Simulation summary

| Formula | Space group | Method | Result |
|---|---|---|---|
| AsI3 | P-31m | PBE+D3(BJ) | c$_{33}$ 19.43 GPa; c$_{44}$ 2.78 GPa; Poisson's ratio (Hill) 0.267; aggregate compressional wave velocity V$_{P}$ 2.080 km/s; polycrystalline transverse sound velocity 1.173 km/s; Debye temperature Θ$_{D}$ from the average sound velocity 117.0 K |
| NaMgP | P4/nmm, #129 | r2SCAN | c$_{33}$ 76.24 GPa; c$_{44}$ 17.67 GPa; Poisson's ratio (Hill) 0.246; aggregate compressional wave velocity V$_{P}$ 6.029 km/s; polycrystalline transverse sound velocity 3.501 km/s; Debye temperature Θ$_{D}$ from the average sound velocity 417.4 K |
| YSc4N5 | I4/mmm | PBEsol | c$_{33}$ 405.4 GPa; c$_{44}$ 155.2 GPa; Poisson's ratio (Hill) 0.194; aggregate compressional wave velocity V$_{P}$ 9.208 km/s; polycrystalline transverse sound velocity 5.673 km/s; Debye temperature Θ$_{D}$ from the average sound velocity 817.4 K |
| ordered Cd$_{0.5}$Mg$_{0.5}$Te | P3m1, #156 | PBE | c$_{33}$ 59.03 GPa; c$_{44}$ 10.52 GPa; Poisson's ratio (Hill) 0.340; aggregate compressional wave velocity V$_{P}$ 3.336 km/s; polycrystalline transverse sound velocity 1.644 km/s; Debye temperature Θ$_{D}$ from the average sound velocity 167.4 K |
| Li2PbTeO6 | R3 | PBE | c$_{33}$ 182.9 GPa; c$_{44}$ 69.08 GPa; Poisson's ratio (Hill) 0.238; aggregate compressional wave velocity V$_{P}$ 5.367 km/s; polycrystalline transverse sound velocity 3.147 km/s; Debye temperature Θ$_{D}$ from the average sound velocity 461.2 K |
| lithium bismuthate | R3c, #161 | LDA | c$_{33}$ 155.6 GPa; c$_{44}$ 77.33 GPa; Poisson's ratio (Hill) 0.226; aggregate compressional wave velocity V$_{P}$ 4.870 km/s; polycrystalline transverse sound velocity 2.898 km/s; Debye temperature Θ$_{D}$ from the average sound velocity 423.9 K |
| NbSiC2 | P3m1 | r2SCAN | c$_{33}$ 399.2 GPa; c$_{44}$ 44.78 GPa; Poisson's ratio (Hill) 0.320; aggregate compressional wave velocity V$_{P}$ 8.025 km/s; polycrystalline transverse sound velocity 4.131 km/s; Debye temperature Θ$_{D}$ from the average sound velocity 597.5 K |
| Nb2GaC MAX phase | P63/mmc | r2SCAN | c$_{33}$ 293.5 GPa; c$_{44}$ 143.2 GPa |